Within r2SCAN ΔSCF on r2SCAN+rVV10 geometries, a surface Mo atom (bonded to 10 Mo, and to Cl of the adsorbate; level with the adsorbate-free surface's top heavy atom; one of 5 alike) beside the adsorbed product of the step MoO2Cl* → MoO2* + Cl* (earlier: MoO2Cl2 dissociates at its bond to Cl) on clean Mo(110) (θ = 0.89 nm⁻²) (remark: its lab check passed, but had no case like this; the product may have lower forms) is found to have a Mo 3d5/2 core-level binding energy relative to E$_{F}$ (calibrated against one experimental peak) of 227.73 eV, a molybdenum 3d5/2 core-electron binding energy shift (ΔCEBE) from the same level in the substrate of -0.16 eV, an initial-state part of BE(Mo 3d5/2) − BE(substrate Mo 3d5/2) of 0.00 eV and a Mo 3d5/2 final-state shift vs. the substrate line of -0.16 eV.